{"compound": "Ti3GaN", "space_group": "Cmcm", "system": "(011) surface", "method": "r2SCAN meta-GGA", "γ_surf [J/m2]": 2.16}
{"compound": "Tl2Cu2SnS4", "space_group": "Ibam", "system": "neutral Cu-site vacancy (V_Cu), Cu-rich growth conditions", "method": "r2SCAN meta-GGA", "E_f [eV]": 0.29}
{"compound": "InGa7Se20", "space_group": "Cm", "method": "rev-vdW-DF2", "heat of formation [eV atom⁻¹]": -0.37}
{"compound": "zircon-type NbBO4", "method": "r2SCAN+rVV10, averaged at 300 K", "direction-averaged hole mass [m0]": 2.02}